First-principles data

ordered In0.625Al0.375As0.5Sb0.5 [R3m, No. 160], neutral As vacancy (V_As) (site 1 of 4), 48-site supercell, all Δμ = 0 relative to the elemental phases by MACE-MPA-0 (machine-learned potential) → energy of formation 2.67 eV
Mg3Ir2RhIn3 [P-62m, No. 189], neutral In vacancy (V_In), 27-site supercell, all Δμ = 0 relative to the elemental phases by HSE06 (remark: doubtful: it includes the strain energy of another functional's geometry) → energy of formation 2.14 eV
La3TiPd12 [P4/mmm], neutral Pd vacancy (site 5 of 5), 32-atom cell, from the pure elements by PBEsol → energy of formation 1.74 eV
HfIrAl5 [P4/mmm, No. 123], neutral Hf on the Ir site (Hf_Ir), 56-site supercell, all Δμ = 0 relative to the elemental phases by PET-OMat-S (machine-learned potential) → energy of formation 4.97 eV
CuIn5S4Se4 [P-42m, No. 111], neutral Se vacancy (V_Se), 28-site supercell, all Δμ = 0 relative to the elemental phases by MACE-MPA-0 (machine-learned potential) → energy of formation 1.89 eV
Co3Sn2S2 [R-3m, No. 166], neutral S vacancy (V_S), 28-site supercell, all Δμ = 0 relative to the elemental phases by PBEsol → energy of formation 2.64 eV
Mn2Cr3FeO8 [R-3m, No. 166], neutral Fe on the Mn site (Fe_Mn), 28-site supercell, all Δμ = 0 relative to the elemental phases by MS0 (remark: doubtful: it includes the strain energy of another functional's geometry) → energy of formation 1.55 eV
ordered Mg0.75Zn0.25O [Imm2, No. 44], neutral O vacancy (V_O) (site 1 of 3), 32-site supercell, all Δμ = 0 relative to the elemental phases by SevenNet-l3i5 (machine-learned potential) → energy of formation 5.06 eV
HfNbSeTe3 [Pm], neutral Nb vacancy, 24-atom cell, from the pure elements by rVV10 → energy of formation 2.18 eV
ZrSnTe4 [Imma, No. 74], neutral Sn vacancy (V_Sn), 24-site supercell, all Δμ = 0 relative to the elemental phases by HSE06 (remark: doubtful: it includes the strain energy of another functional's geometry) → energy of formation 1.99 eV
W2IrCo [P4/mmm, No. 123], neutral Co vacancy (V_Co), 32-site supercell, all Δμ = 0 relative to the elemental phases by HSE06 (remark: doubtful: it includes the strain energy of another functional's geometry) → energy of formation 2.72 eV
W3Ti5Si8 [Pmm2, No. 25], neutral Si vacancy (V_Si) (site 3 of 4), 32-site supercell, all Δμ = 0 relative to the elemental phases by r2SCAN → energy of formation 2.51 eV
HfZrTiTe6 [P3m1, No. 156], neutral Zr self-interstitial (Zr_i), 36-site supercell, all Δμ = 0 relative to the elemental phases by rVV10 → energy of formation -0.67 eV
FeAl3Si2 [I4cm, No. 108], neutral Al vacancy (V_Al) (9-fold site), 24-site supercell, all Δμ = 0 relative to the elemental phases by HSE06 (remark: doubtful: it includes the strain energy of another functional's geometry) → energy of formation 1.27 eV
TaW3Se6Te2 [P-6m2, No. 187], neutral W vacancy (V_W) (next to 6 Se), 36-site supercell, all Δμ = 0 relative to the elemental phases by r²SCAN+SOC (remark: doubtful: it includes the strain energy of another functional's geometry) → energy of formation 4.49 eV
LaCu2O4 [I4_1/a, No. 88], neutral O vacancy (V_O), 28-site supercell, all Δμ = 0 relative to the elemental phases by PBEsol (remark: doubtful) → energy of formation 2.15 eV
Ti3GeO8 [P-4m2], neutral Ge vacancy, 48-atom cell, from the pure elements by MACE-MPA-0 (machine-learned potential) → energy of formation 8.89 eV
Zr2TiS2Se4 [P3m1, No. 156], neutral F at an interstitial site (F_i), 36-site supercell, all Δμ = 0 relative to the elemental phases by rVV10 → energy of formation -2.09 eV
CaPd2SiP [I4mm, No. 107], neutral Si vacancy (V_Si), 25-site supercell, all Δμ = 0 relative to the elemental phases by PBEsol → energy of formation 2.05 eV
In6P2As3Sb [Pmm2], neutral In vacancy (site 4 of 4), 24-atom cell, from the pure elements by HSE06 (remark: doubtful: it includes the strain energy of another functional's geometry) → energy of formation 3.45 eV
TaWMo2N4 [C2, No. 5], neutral W on the Mo site (W_Mo) (site 1 of 2), 24-site supercell, all Δμ = 0 relative to the elemental phases by MS1 (remark: doubtful: it includes the strain energy of another functional's geometry) → energy of formation 0.55 eV
ordered Hf0.75Zr0.25S0.5Se1.5 [P1, No. 1], neutral Se vacancy (V_Se) (site 4 of 4), 36-site supercell, all Δμ = 0 relative to the elemental phases by LDA (remark: doubtful: it includes the strain energy of another functional's geometry) → energy of formation 3.02 eV
Ti3NbCo8 [Cm, No. 8], neutral Ti vacancy (V_Ti) (next to 12 Co, 3 Nb and 1 Ti), 36-site supercell, all Δμ = 0 relative to the elemental phases by SOGGA11 (remark: doubtful: it includes the strain energy of another functional's geometry) → energy of formation 1.60 eV
Mg3AuAg2 [P-3m1, No. 164], neutral Ag on the Au site (Ag_Au), 36-site supercell, all Δμ = 0 relative to the elemental phases by PET-OMAD-S (machine-learned potential) → energy of formation 0.77 eV